Computed values

Ge2Sn2S3Se (space group #6); GGA-PBEsol; average distance d_avg from Ge to the 6 nearest atoms 2.749 angstrom
PtGeSe2Te2 (space group #2); rVV10; average distance d_avg from Ge to the 6 nearest atoms 2.781 angstrom